First-principles data

## SrPr2Al2O7 [I4/mmm]
r2SCAN meta-GGA results
formation energy: -3.47 eV/atom

## trigonal CsPtTeO6 [#149]
r2SCAN meta-GGA results
magnetisation: 0.072 T
spin polarisation at Fermi level: -99 %

## orthorhombic TiVFe [#38]
r2SCAN meta-GGA results
formation energy: -0.12 eV/atom

## orthorhombic Cu3O4 [#72]
r2SCAN meta-GGA results
shear modulus: 47.2 GPa
Young's modulus: 120 GPa
Poisson ratio: 0.28
density: 5.65 g/cm³
hydrostatic bulk modulus: 64.6 GPa
universal anisotropy index: 2.8